DFT results

Calculations on BaScAg2Sb4 (P4mm) with PET-OMAD-S (machine-learned potential) yield a Voigt–Reuss–Hill shear modulus of 22.30 GPa, an aggregate Young's modulus Y (VRH) of 58.93 GPa, an elastic constant C11 of 80.78 GPa, an elastic constant C12 of 50.62 GPa, an elastic constant C13 of 43.28 GPa and an elastic constant C33 of 64.30 GPa. With r2SCAN meta-GGA, we obtain for Ta₂WC₃ (P3̄m1) an atomic volume of 10.9 Å³/atom. Calculations on GeSi₂ (P3m1) with PW91 (remark: without LO-TO splitting) yield a maximum zone-center phonon frequency (no LO-TO splitting) of 476 cm⁻¹. Calculations on RuCo3NiSi10 (Cm) (-1% uniaxial strain along [010]) with r2SCAN meta-GGA yield a computed VBM–CBM gap of 0.00 eV. Calculations on CrMoN₂ (P6₃/mmc) with DFT (PBE) yield a computed VBM–CBM gap of 0.00 eV. With DFT (PBEsol), we obtain for C15 ScAl₂ (Fd3̄m) (at 10 gigapascals) an atomic volume of 16.3 Å³/atom. In the lab, unstrained SnSe2 (P-3m1) shows a band gap of 1.02 eV. Calculations on CdI2-type tin diselenide (biaxially strained by -1.5% in the (0001) plane) with HSE06@PBE yield a computed VBM–CBM gap of 1.01 eV. Calculations on InGaS3 (R-3) (-1.5% uniaxial strain along [0001]) with DFT (PBE) yield an average lateral strain of 0.364 %. Calculations on Ge3Si13 (Cm) (+1.6% biaxial strain in the (001) plane) with DFT (PBEsol) yield an electron effective mass m* of 0.26 m0. Calculations on MgPbAl₄O₈ (F4̄3m) with DFT-LDA (remark: doubtful) yield a harmonic mean of the directional hole effective masses of 1.718 m0. With DFT (PBEsol), we obtain for Al₃P₃As₈ (P6̄) an atomic volume of 24.9 Å³/atom. With DFT-LDA, we obtain for Fe₂Ni₄GeSi (P4/mmm) (biaxially strained by +1% in the (001) plane) a net magnetic moment μ of 0.64 μ_B/atom.